crystal, system, method, remark, "log10 of the attempt frequency in s⁻¹ at 25 °C, including the zero-point energy factor", base-10 logarithm of the unimolecular rate constant in s⁻¹ for reaction of the pre-reactive complex at 400 °C, "base-10 logarithm of the per-bond reaction rate in s⁻¹ under equilibrium with the gas phase (p = 1 bar, T = 400 °C)", "log10 of the attempt frequency in s⁻¹ at 400 °C, including the zero-point energy factor", base-10 logarithm of the unimolecular rate constant in s⁻¹ for reaction of the pre-reactive complex at 900 °C, "base-10 logarithm of the per-bond reaction rate in s⁻¹ under equilibrium with the gas phase (p = 1 bar, T = 900 °C)"
amorphous GeSe2, "reaction Se-Se + H2S → Se-SH + H-Se of one molecule with one Se-Se bond, at one 2.35 Å bond picked as typical, with the attacked Se bonded to 1 Se and 1 Ge, and the leaving Se to 1 Se and 1 Ge at an angle of 94° to the bond", transition-state theory on r²SCAN+rVV10, not checked against measurements; a learned potential made the glass; the highest of 2 saddles; leaves out any barrier to the bond's final parting; a higher saddle may lie on the way; no tunnelling or back reaction, 13.5, 1.4, -3.4, 12.9, 6.2, 0.7